{"formula": "NaZr3N4", "sg": "Pm-3m", "xc": "DFT (r2SCAN)", "incompressibility [GPa]": 232}
{"formula": "LiSc5Cd6", "sg": "Immm", "xc": "DFT (r2SCAN)", "incompressibility [GPa]": 64}
{"formula": "Tl4PbSe3", "sg": "I4/mcm", "xc": "r²SCAN+rVV10", "incompressibility [GPa]": 39}
{"formula": "AlSb2Te", "sg": "P4/mmm", "xc": "r²SCAN+rVV10", "incompressibility [GPa]": 60}
{"formula": "zinc indium telluride", "sg": "I-4", "xc": "r²SCAN+rVV10", "incompressibility [GPa]": 32}
{"formula": "Ba2Mn2P2O", "sg": "P63/mmc", "xc": "r²SCAN+rVV10", "incompressibility [GPa]": 63}
{"formula": "Sr2ZnGeSi2", "sg": "Pmm2", "xc": "r²SCAN+rVV10", "incompressibility [GPa]": 59}
{"formula": "Fe8Ir", "sg": "R-3", "xc": "DFT (r2SCAN)", "incompressibility [GPa]": 188}
{"formula": "Pd2AsSe", "sg": "P21/c", "xc": "DFT (r2SCAN)", "incompressibility [GPa]": 101}
{"formula": "Ti3CBi", "sg": "Cmcm", "xc": "r²SCAN+rVV10", "incompressibility [GPa]": 126}
{"formula": "Bi3InTe6", "sg": "R3m", "xc": "r²SCAN+rVV10", "incompressibility [GPa]": 30}
{"formula": "Hf2Mn", "sg": "Fd-3m", "xc": "DFT (r2SCAN)", "incompressibility [GPa]": 99}